First-principles data

TaRuIrCo [Pmmm] was studied in r²SCAN, where its longest Ir bond length in the first coordination shell equals 2.708 Å. Within GGA-PBE, WRuIr2O8 [Cmmm] is found to have a longest Ir bond length in the first coordination shell of 2.027 Å. Within GGA-PBEsol, Ti4W3IrSi8 [Pm] (uniaxial strain ∥ [010]: +2%) is found to have a longest Ir bond length in the first coordination shell of 2.616 Å and a mean transverse normal strain of -0.678 %. Within GGA-PBE, NaLiIr2O4 [P2/m] (-1.2% biaxial strain in the (010) plane) is found to have a longest Ir bond length in the first coordination shell of 2.105 Å and a strain component in the direction normal to (010) of 0.681 %. IrIn2 [Fddd] ((010)-plane biaxial strain: -1.6%) was studied in GGA-PBE, where its longest Ir bond length in the first coordination shell equals 2.926 Å and its strain component in the direction normal to (010) equals 1.612 %. IrPt2 [Immm] ((001)-plane biaxial strain: +1%) was studied in GGA-PBE, where its longest Ir bond length in the first coordination shell equals 2.827 Å and its strain component in the direction normal to (001) equals -0.893 %. Within GGA-PBEsol, Na4RuIrO6 [C2] (uniaxial strain ∥ [100]: +0.5%) is found to have a longest Ir bond length in the first coordination shell of 2.056 Å and a mean transverse normal strain of -0.142 %. Pt3IrGe2Si2 [Pm] ((010)-plane biaxial strain: -1.5%) was studied in GGA-PBEsol, where its longest Ir bond length in the first coordination shell equals 2.933 Å and its strain component in the direction normal to (010) equals 1.903 %. Within r²SCAN, IrNi3Si4 [Cc] (uniaxial strain ∥ [001]: -0.8%) is found to have a longest Ir bond length in the first coordination shell of 2.450 Å and a mean transverse normal strain of 0.209 %. Within GGA-PBE, IrCo5 [Amm2] is found to have a longest Ir bond length in the first coordination shell of 2.591 Å. Within GGA-PBE, Mn4Ir3RhSi4 [Pm] (uniaxial strain ∥ [010]: -0.8%) is found to have a longest Ir bond length in the first coordination shell of 2.443 Å and a mean transverse normal strain of 0.303 %. RhIrO4 [Cmmm] (at 8 GPa) was studied in GGA-PBEsol, where its longest Ir bond length in the first coordination shell equals 1.958 Å and its ΔV/V equals -2.708 %. IrCo3 [Cmmm] ((001)-plane biaxial strain: -3%) was studied in GGA-PBEsol, where its longest Ir bond length in the first coordination shell equals 2.612 Å and its strain component in the direction normal to (001) equals 1.976 %. IrPt3Si4 [Pm] (-1% uniaxial strain along [001]) was studied in GGA-PBEsol, where its longest Ir bond length in the first coordination shell equals 2.906 Å and its mean transverse normal strain equals 0.332 %. Within GGA-PBEsol, Ir3Co5 [Fmm2] ((100)-plane biaxial strain: -3.6%) is found to have a longest Ir bond length in the first coordination shell of 2.683 Å and a strain component in the direction normal to (100) of 3.191 %. Within GGA-PBEsol, MnIrB2P2 [P1] (pressurized to 4 GPa) (remark: doubtful: the cells may differ in a second way, such as a distortion that only some of them made, so their differences needn't come from the stated change) is found to have a longest Ir bond length in the first coordination shell of 2.150 Å and a ΔV/V of -2.284 %. IrCuF8 [Imm2] (-2.25% uniaxial strain along [100]) was studied in GGA-PBEsol, where its longest Ir bond length in the first coordination shell equals 1.921 Å and its mean transverse normal strain equals 0.632 %. IrSnO4 [Cmmm] ((100)-plane biaxial strain: +3%) was studied in GGA-PBE, where its longest Ir bond length in the first coordination shell equals 2.068 Å and its strain component in the direction normal to (100) equals -1.005 %. Within GGA-PBE, HfRu2IrO8 [Pmmm] ((100)-plane biaxial strain: +1.5%) is found to have a longest Ir bond length in the first coordination shell of 2.031 Å and a strain component in the direction normal to (100) of -0.943 %. Ir7Ni [C2/m] ((100)-plane biaxial strain: +1.2%) was studied in GGA-PBEsol, where its longest Ir bond length in the first coordination shell equals 2.738 Å and its strain component in the direction normal to (100) equals -0.666 %. IrNiSi2 [Pmn2_1] was studied in r²SCAN, where its longest Ir bond length in the first coordination shell equals 2.896 Å. Within GGA-PBE, IrNiGe2 [Pmn2_1] ((001)-plane biaxial strain: +0.5%) is found to have a longest Ir bond length in the first coordination shell of 3.039 Å and a strain component in the direction normal to (001) of -0.568 %. MoFeIr2B2 [Pmn2_1] ((010)-plane biaxial strain: +1%) was studied in GGA-PBEsol, where its longest Ir bond length in the first coordination shell equals 2.249 Å and its strain component in the direction normal to (010) equals -1.339 %. IrPtGe2 [Pmn2_1] (pressurized to 3 GPa) was studied in r²SCAN, where its longest Ir bond length in the first coordination shell equals 3.084 Å and its ΔV/V equals -1.590 %. IrCuAl2 [Cmme] ((010)-plane biaxial strain: +1.2%) was studied in GGA-PBEsol, where its longest Ir bond length in the first coordination shell equals 3.198 Å and its strain component in the direction normal to (010) equals -0.732 %. Within r²SCAN, IrCu3Al8 [C222] (+3% biaxial strain in the (001) plane) is found to have a longest Ir bond length in the first coordination shell of 2.616 Å and a strain component in the direction normal to (001) of -2.984 %. IrCu3 [Cmmm] was studied in r²SCAN, where its longest Ir bond length in the first coordination shell equals 2.678 Å. Within r²SCAN, IrGe [Pnma] ((001)-plane biaxial strain: +1%) is found to have a longest Ir bond length in the first coordination shell of 3.171 Å and a strain component in the direction normal to (001) of -1.087 %.